Calculated properties

Crystal & Symmetry & Case & Method & Remark & Lowest principal value of the migration dipole tensor, P$_{saddle}$ − ⟨P$_{ground}$⟩ with the ground state averaged over its orientations (positive when it dilates the lattice) [eV] & Intermediate principal value of the saddle-point elastic dipole tensor relative to the orientation-averaged ground state (positive = expansive) [eV] & Largest principal value of the saddle-point elastic dipole tensor relative to the orientationally averaged ground-state dipole tensor (positive for lattice expansion) [eV] \\
\hline
alpha-Ta & - & diffusion of Ta-site Ge via Ta vacancies, path: the lowest for long-range travel & RPBE & the same calculation in PBEsol missed its lab check & -3.2 & 2.1 & 3.2 \\
N2 O1 Si2 & Cmc2$_{1}$ & interstitial S diffusion, path: the lowest for long-range travel along one line, charge 0 & HSE06 & a rival form or path lies close; not checked against measurements & 2.3 & 4.6 & 25.1 \\
rhombohedral LaAlO3 & R-3c & S migration by the interstitial mechanism, path: the lowest for long-range travel along one line, charge +2 & HSE06 & rough, as the host's stress is far from linear; a rival form or path lies close; an unconfirmed saddle; not checked against measurements & -0.2 & 2.5 & 12.5 \\
face-centered cubic Ag & - & diffusion of Ag-site Mo via Ag vacancies, path: the lowest for long-range travel & RPBE & a rival form or path lies close; the same calculation in PBEsol missed its lab check & -1.5 & 0.9 & 4.9 \\
rutile GeO2 & P42/mnm & V migration by the interstitial mechanism, path: the lowest for long-range travel along one line, charge +3 & r²SCAN & the supercell may bias an open shell's anisotropy; not checked against measurements & -0.9 & 2.0 & 2.0 \\
Ca1 F2 & Fm$\bar{3}$m & interstitial Ni diffusion, path: the lowest for long-range travel, charge 0 & PBEsol & not checked against measurements & -7.4 & -5.2 & -2.5 \\